| crystal | system | functional | remark | NH binding energy (positive = bound) vs. the free radical, charge state +2 before and after [eV] | NH binding energy referenced to the free radical (EF at the valence band edge EV of amorphous InGaZnO4, positive if favorable) [eV] |
|---|---|---|---|---|---|
| an O vacancy with added NH near the interface of amorphous SiO2 on amorphous InGaZnO4 (model 2) | 3.2 Å into the amorphous InGaZnO4 from interface 1 | HSE06 | one site in one model; a nearby site is lower; a lower state of another sort isn't counted; a lower structure may be missing; the passivant doesn't stay bonded at the defect; includes a wider rearrangement of the stack; not checked against measurements | 2.88 | 2.88 |